Formula & Space group & Theory & Result \\
\hline
Rb$_{3}$Sr$_{2}$PaS$_{6}$ (rubidium strontium protactinium sulfide) & C2/m, #12 & r2SCAN with spin–orbit coupling & energy separation of the spin-split valence bands 0.00 meV; linear spin-splitting coefficient for holes 0.00 eV Å; conduction-band spin splitting 0.00 meV; conduction-band spin-splitting coefficient α 0.00 eV Å \\
Pt$_{2}$Cu$_{3}$Ga intermetallic & C2/c, #15 & r2SCAN meta-GGA & plasma energy ħω_p 5.68 eV; rms electron group velocity at E$_{F}$ 7.94 ×10⁵ m/s; interconnect figure of merit ρλ 12.5 ×10⁻¹⁶ Ω m²; ω$_{p}$,min 4.68 eV; plasma frequency along the direction where it is highest 6.13 eV; figure of merit ρλ along the optimal transport axis 10.8 ×10⁻¹⁶ Ω m² \\
NiRh$_{4}$Ir$_{7}$ intermetallic & P$\bar{1}$, #2 & r2SCAN meta-GGA & DOS(E$_{F}$) 1.15 per eV per atom \\
CaScBi2 & R-3m & r2SCAN+rVV10 & spectral reflectance R(λ) at 450 nm 30 %; spectral reflectance R(λ) at 550 nm 35 %; spectral reflectance R(λ) at 633 nm 40 %; spectral reflectance R(λ) at 650 nm 40 % \\